Computed values

Formula & Symmetry & Case & Theory & Remark & Result \\
\hline
amorphous indium gallium zinc oxide with an atomic ratio of In:Ga:Zn = 3:1:2 & - & In atom (with a share of the trapped electrons; neighbours O at 2.22, 2.30, 2.31 and 2.42 Å; nearest metal Ga at 2.57 Å; 2.07 Å from the defect) at an O vacancy holding one H (charge -1; as H on metal; the missing O was bonded to 2 In, 1 Ga and 1 Zn; nearest metals Ga at 1.9 Å, Zn at 1.9 Å, In at 2.1 Å, In at 2.3 Å and In at 3.7 Å) & LAK ΔSCF on r2SCAN geometries & not checked against measurements; a learned potential made the glass; metals trap two of the electrons, and in HSE06 such forms are almost never as stable as charge +1; without the cell's charged background, about 0.2 eV higher per unit of positive charge & core-level In 3d binding-energy shift (relative to its element's mean in the defect-free film) 0.19 eV \\
gas-phase dissociation SiCl3(OtBu) → SiCl2(OtBu) + Cl & - & - & B2GP-PLYP-D3(BJ)//ωB97X-D3(BJ) & not checked against measurements & bond dissociation energy at 0 K 4.73 eV \\
hcp Ru asymmetric 22° GB (10 $\bar{9}$ $\bar{1}$ 7)/(5 $\bar{1}$1 6 7) with interstitial O & - & stability rank 85 (of 136 sites, from the most stable down) by ML interatomic potential, 0.84 solute atoms per nm² of area & RPBE & not checked against measurements & segregation energy from its most stable site in bulk Ru (negative if bound) -0.88 eV \\
gas-phase reaction AsH2(NMe2) → AsH2 + NMe2 & - & - & CCSD(T)//PBE0-D3(BJ) & not checked against measurements & bond dissociation enthalpy at 298 K 228.1 kJ/mol \\
otherwise H-covered AlN(0001)-2×2 with N adatoms & - & reaction C2H5* → C2H5(g) (desorption of a radical) at a surface N adatom, a neighbouring Al bears H, 1.00 nm² cell & r2SCAN+rVV10 & - & length of the N-C bond before it breaks 1.48 Å \\
GeH$_{4}$ on an initially clean TiO$_{2}$(101) surface, anatase polymorph & - & molecularly adsorbed at 0.86 per nm² & r2SCAN+rVV10 & not checked against measurements & adsorption energy (negative if bound) -0.34 eV \\
Ca–Xe pair (neutral atoms, isolated) & - & lowest electronic state found, relative to the separated-atom limit & scalar-relativistic Hartree-Fock & not checked against measurements & interaction energy (0.6 Å apart) 1066.0 eV; interaction energy (0.7 Å apart) 646.2 eV; interaction energy (0.8 Å apart) 421.4 eV; interaction energy (0.9 Å apart) 289.2 eV; interaction energy (1 Å apart) 204.2 eV; interaction energy (1.1 Å apart) 143.4 eV \\
amorphous Al2O3 with 7.2 OH per nm² & - & reaction [CH3O3S]* + Mo(CO)6 → [CH3O3S]Mo(CO)5* + CO at a full inhibitor layer of methanesulfonic acid (bound by MeSO3H + OH* → CH3SO3* + H2O; 3.6 per nm²), 1.11 nm² cell & ωB97M-V//r2SCAN+rVV10 & not checked against measurements; one patch of a glass that a learned potential made; the slab has a lower form & transition-state energy (relative to the separated reactants) 0.84 eV; activation barrier (from the adsorbed state) 1.45 eV; reaction energy (from the separated reactants to the adsorbed products) 0.30 eV; reaction energy (from the separated reactants to the separated products) 0.49 eV \\
asymmetric 64° grain boundary (-2 1 -15)/(6 -3 5) in D022 Al3Ti & - & - & RPBE & not checked against measurements & grain boundary energy 1.07 J/m² \\
2×1-reconstructed Ge(001), otherwise H-terminated & - & reaction GeH4(g) → GeH3* + H* (dissociative adsorption) at the two atoms of one dimer (bare Ge and bare Ge), A = 2.56 nm² per surface cell & transition-state theory on HSE06-D3(BJ)//r2SCAN+rVV10 & r2SCAN+rVV10 missed its lab check on barriers & log10 of the rate of crossing the barrier in s⁻¹ (from the gas at 1 Torr, per free site, 300 °C) 1.1; log10 of the rate of crossing the barrier in s⁻¹ (from the gas at 1 Torr, per free site, 400 °C) 1.4; log10 of the rate of crossing the barrier in s⁻¹ (from the gas at 1 Torr, per free site, 500 °C) 1.6; log10 of the rate constant of crossing the barrier in s⁻¹ (from the adsorbed state, 300 °C) 6.8; log10 of the rate constant of crossing the barrier in s⁻¹ (from the adsorbed state, 400 °C) 7.6; log10 of the rate constant of crossing the barrier in s⁻¹ (from the adsorbed state, 500 °C) 8.3 \\
second intermediate in the aqueous cleavage of the Si-O bond of Si(NH2)3-OSiH3 (a cluster model of silicon oxynitride) by HF with H3O⁺ & - & 3 further explicit waters, etchant at 1 mol/L, its parts already together, associative path; at this point: adduct & ωB97M-V/SMD//B3LYP-D4 & - & Si-O Wiberg bond order (bond to the leaving group) 0.70; intrinsic atomic orbital charge on the central Si 1.86 e; intrinsic atomic orbital charge on the leaving O -1.02 e; Si-F Wiberg bond order (new bond) 0.59 \\
hcp Co & P63/mmc & Ti migration by the vacancy mechanism, path: the lowest for long-range travel, on Co's site, paired with a vacancy of Co & PBEsol & a rival form or path lies close; the same calculation in RPBE missed its lab check & lowest principal value of the saddle's elastic dipole less the ground state's orientation average (positive if it expands the crystal) -2.6 eV; middle principal value of the saddle's elastic dipole less the ground state's orientation average (positive if it expands the crystal) 4.2 eV; highest principal value of the saddle's elastic dipole less the ground state's orientation average (positive if it expands the crystal) 6.8 eV \\
Si0.5Ge0.5(100)-(2×1), with one H on each dimer atom & - & reaction Si-H* + Hf(NMe2)4 → Si-Hf(NMe2)3* + HNMe2 (Hf(NMe2)4 = tetrakis(dimethylamido)hafnium), 1.22 nm² cell & r2SCAN+rVV10 & not checked against measurements; one random arrangement of the alloy & reaction energy (from the separated reactants to the adsorbed products) -0.72 eV; reaction energy (from the separated reactants to the separated products) -0.18 eV; desorption energy of the gaseous product 0.54 eV \\
Sr2Pt2In & C2/c & r2SCAN structure, axes b < c < a & r2SCAN & - & mean Fermi velocity 4.45 ×10⁵ m/s \\
SiH$_{2}$* → SiH* + H* on Rh(111) & - & - & harmonic transition-state theory on r2SCAN+rVV10//rev-vdW-DF2 & the same calculation in rev-vdW-DF2 missed its lab check on barriers; a bond is so stretched that an adsorbate may be little more than its pieces; the slab's lower magnetic state isn't used; further bonds break past the saddle & log10 of the forward rate constant in s⁻¹ (200 °C) 12.9; log10 of the forward rate constant in s⁻¹ (300 °C) 12.9; log10 of the forward rate constant in s⁻¹ (400 °C) 12.9 \\
wurtzite AlN co-doped with Zn (6.25% of cation sites) and Mo (2.08% of cation sites) & - & zero external stress, single Al$_{44}$Zn$_{3}$MoN$_{48}$ SQS cell, lowest-lying free (unconstrained) switching path found, 48-f.u. cell & HSE06 on r2SCAN+rVV10 geometries & not checked against measurements & switching barrier 77.9 meV per formula unit \\
Zr & #194 & interstitial copper (Cu$_\text{i}$) diffusion & RPBE on r2SCAN geometries & not checked against measurements; a lower path may be missing; activation energies built on it missed their lab check & migration barrier (in all three dimensions) 0.27 eV \\
RhGe4 & P3121 & r2SCAN structure & r2SCAN + spin-orbit coupling & - & mean Fermi velocity 3.62 ×10⁵ m/s \\
4H-SiC & P63mc & In on Si's site, 4H polytype, charge 0, spin 1/2, on the hexagonal site of Si, about C1 symmetry, nucleus: Si with 4 C at 1.86 to 1.90 Å, 1.86 Å from the atom with the most spin & HSE06 & - & net spin on the atom (in its Voronoi cell) 0.009 electrons; net s spin on the atom (in its PAW sphere) -0.003 electrons; net p spin on the atom (in its PAW sphere) 0.001 electrons; net d spin on the atom (in its PAW sphere) 0.011 electrons \\
intermetallic CuAl & #12 & tungsten-on-aluminum substitution, Al 4i site having Cu as its 1NN at 2.43 Å, cell setting with β = 125° & PBEsol + defect scattering theory & not checked against measurements & residual resistivity in the dilute limit (averaged over directions) 42.2 μΩ cm per at.% \\
perovskite SrTiO3 with 1 Sr vacancy and 1 O vacancy in 4 formula units & - & lowest arrangement found, stress-free, space group P1, pseudocubic axes a ≤ b ≤ c & PBEsol & the same calculation in r2SCAN+rVV10 missed its lab check; functionals disagree on whether it's polar; the cell is polar, so this may be a frozen ferroelectric's response; omits the quantum motion that keeps real SrTiO3 non-polar & soft-mode frequency along a 231 cm-1; soft-mode frequency along b 347 cm-1; soft-mode frequency along c 107 cm-1; soft-mode share of the ionic permittivity along a 0.30; soft-mode share of the ionic permittivity along b 0.27; soft-mode share of the ionic permittivity along c 0.20 \\
interstitial oxygen near the interface between amorphous Al$_{2}$O$_{3}$ and the underlying amorphous InGaZn$_{4}$O$_{7}$ & - & d = 2.3 Å from interface 2 into a-Al$_{2}$O$_{3}$, bonding: 3 Al (q = 0), 3 Al (q = -2) & HSE06 & one site in one model; the defect moves or rebonds away from this site; not converged with the cell's size; this method missed its lab check & transition level above valence band of amorphous InGaZn4O7 (0/-2) 1.64 eV; transition level below conduction band of amorphous InGaZn4O7 (0/-2) 0.84 eV; transition level above valence band of amorphous Al2O3 (0/-2) 1.61 eV; transition level below conduction band of amorphous Al2O3 (0/-2) 3.83 eV \\
InGaZnO$_{4}$ (amorphous, bare surface) & - & Si atom (in Cl5Si2; bonded to 3 Cl and Si) of reacted Si2Cl6 (split into Cl5Si2 (on O and Zn) and Cl (on Ga)), surface concentration Γ = 0.86 nm⁻² & r2SCAN on r2SCAN+rVV10 geometries & one small patch, and a learned potential made the glass; other products may be lower & Bader charge of Si (ground state) 1.87 e; Bader charge of Si (with the core hole, counting its charge) 1.34 e; adsorbate's gain of Bader electrons with the core hole (which overstates the charge transfer) 0.16 \\
gas-phase dissociation Co(NMe2)2⁺ → Co(NMe2)⁺ + NMe2 & - & - & ωB97M-V//ωB97X-D3(BJ) & not checked against measurements; a ground state's spin is unsure & dissociation energy at 0 K 2.75 eV \\
zinc-blende BN & - & hydrogen-on-nitrogen substitution, q = +1, spin S = 1/2 & r2SCAN & - & distance from H to B (the nearest B) 1.22 Å; stretching force constant between H and B (the nearest B) 12.1 eV/Å²; distance from H to B (the 2nd to 3rd nearest B) 1.97 Å; stretching force constant between H and B (the 2nd to 3rd nearest B) -0.4 eV/Å²; distance from H to B (the 4th nearest B) 1.98 Å; stretching force constant between H and B (the 4th nearest B) -0.3 eV/Å² \\
gas-phase reaction AlH2(CH3) → AlH(CH2) + H2 & - & - & PBE0-D3(BJ) & the same calculation in ωB97M-V missed its lab check on main-group barriers & activation enthalpy at 298 K (one step) 282.1 kJ/mol; activation entropy at 298 K and 1 bar (one step) -12 J/(mol K) \\
interstitial carbon in the (112)[1$\bar{1}$0] symmetrical tilt boundary of θ-phase CuAl$_{2}$ & - & segregant areal density 1.21 nm^-2 & PBEsol & not checked against measurements; may include another fault beside the boundary; a lower structure may exist & segregation energy from the same sort of site in bulk CuAl2 (negative if bound) (most stable site) -0.31 eV \\
MoBr$_{4}$(ads) on β-Mo$_{2}$N(001) (Mo/N-term.) & - & - & r2SCAN+rVV10//rev-vdW-DF2 & the same calculation in rev-vdW-DF2 missed its lab check; may include the slab's own magnetism & adsorption energy (negative if bound) -6.69 eV; formation energy (against Mo(s), HBr(g) and H2(g)) -7.92 eV \\
unsupported 4-cation-layer (101) slab cleaved from ferroelectric o-HfO$_{2}$ (Pca21) & - & spontaneous polarization along c, positive termination gains 1 F⁻ and negative termination has 1 O swapped for F, both per 36 Å² & LDA on r2SCAN+rVV10 geometries & not checked against measurements & surface energy (mean of both faces, relative to the crystal and free HF and H2O at 0 K) 1.2 J/m²; energy relative to the bulk monoclinic (P21/c) phase and free HF and H2O at 0 K 757.0 meV per cation; energy of the crystal that it was cut from relative to the bulk monoclinic (P21/c) phase 48.6 meV per cation; energy change from the bare film (per pair of charges put on the faces, taking up HF and giving off H2O, negative if favorable) -3.506 eV; vacuum level at the polarization's positive face minus that at its negative face -0.66 eV \\
amorphous SiO$_{2}$ surface carrying 4.1 × 10¹⁴ OH/cm² & - & band of the O-H stretch of hydrogen-bonded OH bonded to Hf and Si (one mode per cell) at the reacting site after the step O-H* + HfCl4 → O-HfCl3* + HCl, in-plane cell area of 1.5 nm² & PBEsol & such values missed their lab check in r2SCAN+rVV10; one small patch, and a learned potential made the glass; the product may have lower forms & harmonic wavenumber 3283 cm-1 \\
barium magnesium silicide BaMg$_{4}$Si$_{3}$ & #123 & r2SCAN lattice parameters and atomic positions & LAK & its Fermi surface is small, so slight doping could change this greatly & mean Fermi velocity 3.51 ×10⁵ m/s \\
a free-standing (0001) film of 6 cation layers cut from layered hexagonal (P63/mmc) GaN & - & indexed on a 3.3 × 3.3 × 4.7 Å cell, bare & r2SCAN+rVV10 & the same calculation in HSE06 missed its lab check; the k-mesh can miss a band edge & ionisation energy (from the bulk band edge, mean of both faces) 5.00 eV \\